AgBrCl (space group Cm), sheet, 1 layer; HSE06+D3(BJ); mean density of states in a window of roughly ±0.2 eV centred on EF 0.817 states/eV per atom
intermetallic Ta₈Cr (1 1 0) surface (space group I4/mmm, #139), 20.6 Å slab; DFT (r2SCAN); mean density of states in a window of roughly ±0.2 eV centred on EF 1.220 states/eV per atom
intermetallic TiVMoPt (1 1 0) surface (space group F4̄3m, #216), 4.3 Å slab; DFT (r2SCAN); mean density of states in a window of roughly ±0.2 eV centred on EF 1.000 states/eV per atom
intermetallic Ta₅RhPt₄ (1 0 1) surface (space group P4/mmm, #123), 11.1 Å slab; mBEEF; mean density of states in a window of roughly ±0.2 eV centred on EF 0.839 states/eV per atom
zirconium niobium ruthenium carbide (ZrNbRuC) (space group P6̄m2, #187), (112̄0) slab, 4.7 Å slab; HSE12s; mean density of states in a window of roughly ±0.2 eV centred on EF 0.560 states/eV per atom
intermetallic InSnBi (1 1 0) surface (space group F4̄3m, #216), 12.9 Å slab; hybrid DFT (HSE06); mean density of states in a window of roughly ±0.2 eV centred on EF 0.307 states/eV per atom
scandium arsenide (Sc₂As) (space group P6̄2m, #189); DFT (LDA); mean density of states in a window of roughly ±0.2 eV centred on EF 1.266 states/eV per atom
intermetallic Ir₂PdGa₃ (1 0 1) surface (space group P4/mmm, #123), 14.0 Å slab; hybrid DFT (HSE06); mean density of states in a window of roughly ±0.2 eV centred on EF 0.218 states/eV per atom
intermetallic CrPtNi₃ (space group C2/m, #12); WC; mean density of states in a window of roughly ±0.2 eV centred on EF 1.544 states/eV per atom
intermetallic Pt₂CuIn₄ (101̄1) surface (space group R3̄m, #166), 11.0 Å slab; hybrid DFT (HSE06); mean density of states in a window of roughly ±0.2 eV centred on EF 0.334 states/eV per atom
intermetallic Ti₄Pt₅Zn (1 0 1) surface (space group P4/mmm, #123), 11.1 Å slab; hybrid DFT (HSE06); mean density of states in a window of roughly ±0.2 eV centred on EF 0.437 states/eV per atom
hafnium tantalum molybdenum carbide (HfTa₂MoC₃) (space group R3m, #160), (112̄0) slab, 6.2 Å slab; DFT (PBEsol); mean density of states in a window of roughly ±0.2 eV centred on EF 0.649 states/eV per atom